Q: What does r²SCAN+rVV10 give for a surface O atom (bonded to Ga and In, and to Sn of the adsorbate; 0.4 Å below the adsorbate-free surface's top heavy atom) beside the adsorbed product of the step O-H* + O-Sn(NMe2)3* → (O)2Sn(NMe2)2* + HNMe2 (earlier: Sn(NMe2)4 binds at O-H and loses NMe2 as HNMe2) on amorphous InGaZnO4 with 6.9 OH groups/nm² (adsorbate coverage of 0.86 per nm²) (remark: one small patch, and a learned potential made the glass; the surface is metastable, as it has a lower form; the product may have lower forms)?
A: The bond length O-Ga is 1.92 Å, the bond length O-In is 2.08 Å and the bond length O-Sn (to the adsorbate) is 2.05 Å.